Computed values

According to r2SCAN+rVV10, the reaction Si-O + H2S → Si-SH + H-O of one molecule with one Si-O bond in a-Si2N2O (at one 1.63 Å bond picked for a low transition state and for a low product, with the attacked Si bonded to 3 O and 1 N, and the leaving O to 2 Si at an angle of 120° to the bond, at the transition state) (remark: a learned potential made the glass; the attacked bond doesn't fully break) has a magnitude of the imaginary frequency with all other glass atoms fixed of 907 cm⁻¹, a distance between the attacked Si and the leaving O of 1.81 angstrom, an interatomic distance from the attacked Si center to the S of the reacting molecule of 2.37 angstrom, a distance between the S of the molecule and the transferred H of 1.53 angstrom and a distance between the leaving O and the transferred H of 1.30 angstrom.

According to r2SCAN+rVV10, the reaction Sn-O + CH3OH → Sn-OCH3 + H-O of one molecule with one Sn-O bond in a-SnO2 (at one 1.93 Å bond picked for a low transition state, with the attacked Sn bonded to 5 O, and the leaving O to 2 Sn at an angle of 141° to the bond, at the transition state) (remark: a learned potential made the glass; other bonds change too; the attacked bond doesn't fully break) has a magnitude of the imaginary frequency with all other glass atoms fixed of 838 cm⁻¹, a distance between the attacked Sn and the leaving O of 2.24 angstrom, an interatomic distance from the attacked Sn center to the O of the reacting molecule of 2.14 angstrom, a distance between the O of the molecule and the transferred H of 1.23 angstrom and a distance between the leaving O and the transferred H of 1.20 angstrom.

According to r2SCAN+rVV10, the reaction C=C + NH3 → C(NH2)-CH of one molecule with one C=C bond in a-C:H with a hydrogen content of 36 at.% (simulation cell C96H54) (at one 1.35 Å bond picked as typical, with the attacked C bonded to 3 C, and the double bond's other C to 1 H and 2 C at angles of 120° and 124° to the bond, at the transition state) (remark: the glass is a bond-switching model) has a magnitude of the imaginary frequency with all other glass atoms fixed of 1160 cm⁻¹, a distance from the attacked C to the double bond's other C of 1.52 Å, an interatomic distance from the attacked C center to the N of the reacting molecule of 1.53 angstrom, a distance between the N of the molecule and the transferred H of 1.14 angstrom and a distance from the double bond's other C to the transferred H of 1.62 Å.

At the r2SCAN+rVV10 level, the reaction Si-O + H2S → Si-SH + H-O of one molecule with one Si-O bond in a-HfSiO4 (at one 1.62 Å bond picked as typical, with the attacked Si bonded to 4 O, and the leaving O to 2 Si at an angle of 138° to the bond, at the transition state) (remark: a learned potential made the glass) shows a magnitude of the imaginary frequency with all other glass atoms fixed of 601 cm⁻¹, a distance between the attacked Si and the leaving O of 1.85 angstrom, an interatomic distance from the attacked Si center to the S of the reacting molecule of 2.38 angstrom, a distance between the S of the molecule and the transferred H of 1.65 angstrom and a distance between the leaving O and the transferred H of 1.17 angstrom.